Calculated properties

Sm₂Se₂S (Pnma) by r²SCAN+rVV10 (remark: 4f moments left out) -> magnetization M 0.00 μB per atom